First-principles data

Crystal	Symmetry	Case	Functional	Remark	Result
SrLaVO4	Fmm2	-	DFT-PBEsol	doubtful: it relaxed to a cell whose proportions differ from the given one's by over 8%	DOS near E_F (about ±0.4 eV) 0.329 states/eV per atom; spin polarization near E_F 58.72 %; maximum local spin moment 1.304 Bohr magnetons; structural energy difference relative to the Cmmm form -4.79 meV/atom
orthorhombic ordered Hf₀.₂₅Zr₀.₂₅Ti₀.₅NbGe	Amm2	-	DFT-PBEsol	-	DOS near E_F (about ±0.4 eV) 0.550 states/eV per atom
tetragonal ZrGe₅P₈	I4̄	-	revTPSS	-	DOS near E_F (about ±0.4 eV) 0.260 states/eV per atom
monoclinic C₄H₉As₇	P2₁/m	-	optB88-vdW	-	DOS near E_F (about ±0.4 eV) 0.107 states/eV per atom
TiMnFe2Ir2Al2	P-4m2	P-4m2 order with 100% unlike pairs	DFT-PBEsol	-	DOS near E_F (about ±0.4 eV) 0.503 states/eV per atom; spin polarization near E_F 75.49 %; maximum local spin moment 2.744 Bohr magnetons
tetragonal ordered Ti₀.₅Hf₀.₂₅Zr₀.₂₅Rh₃	I4/mmm	keeping the Sc₂HfZrRh₁₂ lattice	DFT (r2SCAN)	-	DOS near E_F (about ±0.4 eV) 0.885 states/eV per atom
monoclinic SnNi₂SeS₂	C2/m	-	DFT (r2SCAN)	-	DOS near E_F (about ±0.4 eV) 0.505 states/eV per atom
orthorhombic LiCa₅Zn₅Sn	Imm2	-	DFT (r2SCAN)	-	DOS near E_F (about ±0.4 eV) 0.505 states/eV per atom
trigonal Al₂BN₂Sb	P3m1	-	DFT (r2SCAN)	-	DOS near E_F (about ±0.4 eV) 0.110 states/eV per atom
orthorhombic Zr₂TiCo₃Cu₆	Fmmm	+1.6% biaxial strain parallel to (001), zero out-of-plane strain	hybrid DFT (HSE06)	-	DOS near E_F (about ±0.4 eV) 0.258 states/eV per atom; strain energy per atom 6.936 meV/atom; mean in-plane stress σ_∥ (positive = tensile) 5.031 GPa
hexagonal YNi₄B	P6/mmm	pressurized to 10 GPa	DFT (LDA)	-	DOS near E_F (about ±0.4 eV) 0.534 states/eV per atom
trigonal Pt₃Ni₄Ge₄	P3m1	[0001] axis strained uniaxially by +1.6%	DFT (r2SCAN)	-	DOS near E_F (about ±0.4 eV) 0.410 states/eV per atom; strain energy per atom 1.024 meV/atom; σ (uniaxial, tension positive) 1.437 GPa